formula  space group  case  theory  result
perovskite BaSnO₃  -  +1.5% uniaxial strain along [110]  PBEsol  frequency of the lowest Γ-point optical mode (negative values denote imaginary frequencies) 116.3 cm-1
zinc-blende Si₀.₅Ge₀.₅  -  +2% uniaxial strain along [111], other dimensions held  LDA  frequency of the lowest Γ-point optical mode (negative values denote imaginary frequencies) 403.1 cm-1
vacancy-ordered double perovskite Cs₂PdBr₆  -  -  r²SCAN  frequency of the lowest Γ-point optical mode (negative values denote imaginary frequencies) 44.03 cm-1
trigonal In₂CS  No. 156  -  LDA  frequency of the lowest Γ-point optical mode (negative values denote imaginary frequencies) 65.78 cm-1
orthorhombic Hf₂MoTiO₈  No. 25  -  SevenNet-l3i5 (machine-learned potential)  frequency of the lowest Γ-point optical mode (negative values denote imaginary frequencies) -118.3 cm-1
tetragonal Si₃C  No. 115  -  PBEsol  frequency of the lowest Γ-point optical mode (negative values denote imaginary frequencies) 178.9 cm-1
SnGeSi2O8  Imm2  -  MACE-MPA-0 (machine-learned potential)  frequency of the lowest Γ-point optical mode (negative values denote imaginary frequencies) 69.56 cm-1
Al2CS  R3m  -3.6% biaxial strain in the (0001) plane  PBE  frequency of the lowest Γ-point optical mode (negative values denote imaginary frequencies) 139.3 cm-1; average high-frequency dielectric constant 7.027